DFT results

(10-10)-oriented w-BN surface, thickness t = 11.1 Å by PET-OMAD-S (machine-learned potential) -> surface formation energy 2.28 J m-2
(001)-oriented rock-salt BiLu surface (space group Fm-3m), thickness t = 6.2 Å by MACE-MPA-0 (machine-learned potential) -> surface formation energy 0.42 J m-2
zinc-blende GaN (space group F-43m), (110) surface, 11.3 Å film by WC (remark: doubtful: it includes the strain energy of another functional's geometry) -> surface formation energy 1.87 J m-2
Ti2CN (space group C2/m), (010) surface, 6.0 Å film by SevenNet-l3i5 (machine-learned potential) -> surface formation energy 2.81 J m-2
(010)-oriented InN3ScY surface (space group Imm2), thickness t = 7.1 Å by PBE -> surface formation energy 0.90 J m-2
Sr2FeO3Cl (space group P4/nmm), (100) surface, 9.7 Å film by PBEsol (remark: not the ground state) -> surface formation energy 0.82 J m-2
Heusler TiFe2Sn (space group Fm-3m), (110) surface, 8.4 Å film by SevenNet-0 (machine-learned potential) -> surface formation energy 1.52 J m-2
(11-20)-oriented ordered ZnS0.5Se0.5 surface (space group P3m1), thickness t = 9.9 Å by PET-OMat-S (machine-learned potential) -> surface formation energy 0.31 J m-2
rutile WO2 (space group P42/mnm), (100) surface, 5.0 Å film by BLYP (remark: doubtful: it includes the strain energy of another functional's geometry) -> surface formation energy 1.62 J m-2
(100)-oriented CoFe3Ni3 surface (space group Imm2), thickness t = 6.2 Å by MEAM (force field) -> surface formation energy 2.19 J m-2
(010)-oriented Al2As5GaIn2 surface (space group Cm), thickness t = 4.1 Å by PBEsol -> surface formation energy 0.55 J m-2
(001)-oriented Hf5Te4 surface (space group I4/m), thickness t = 5.7 Å by PET-OMAD-S (machine-learned potential) -> surface formation energy 1.14 J m-2
(110)-oriented ordered In0.5Al0.5N surface (space group I-42d), thickness t = 9.9 Å by LDA -> surface formation energy 2.11 J m-2
Ga3P2Sb (space group Imm2), (010) surface, 12.2 Å film by PBE -> surface formation energy 0.72 J m-2
PbF2 (space group Fm-3m), (111) surface, 13.8 Å film by SevenNet-0 (machine-learned potential) -> surface formation energy 0.21 J m-2
MnP-type NiSi (space group Pnma), (001) surface, 8.3 Å film by PET-OMat-S (machine-learned potential) -> surface formation energy 1.81 J m-2
(110)-oriented Cs2I6NaSc surface (space group Fm-3m), thickness t = 16.8 Å by MACE-MPA-0 (machine-learned potential) -> surface formation energy 0.09 J m-2
(11-20)-oriented CHf2N surface (space group R-3m), thickness t = 4.8 Å by PBEsol -> surface formation energy 3.69 J m-2
(100)-oriented rutile O2Ti surface, thickness t = 13.9 Å by PBEsol (remark: doubtful: it includes the strain energy of another functional's geometry) -> surface formation energy 0.78 J m-2; vs observed: O2Ti (rutile, P42/mnm): mean surface energy = 2.2 J/m² (surface enthalpy)
(010)-oriented ordered Si0.5Ge0.5O2 surface (space group Cmmm), thickness t = 15.5 Å by PET-OMAD-S (machine-learned potential) -> surface formation energy 1.13 J m-2
rock-salt YbS (space group Fm-3m), (001) surface, 8.5 Å film by PET-OMat-S (machine-learned potential) -> surface formation energy 0.39 J m-2
TaW (space group Cmmm), (010) surface, 13.7 Å film by PBEsol -> surface formation energy 3.01 J m-2
WGeSi (space group Cmmm), (010) surface, 12.1 Å film by PBE -> surface formation energy 1.74 J m-2
ScAlO3 (space group C2/m), (001) surface, 19.2 Å film by LDA (remark: doubtful: it includes the strain energy of another functional's geometry) -> surface formation energy 1.24 J m-2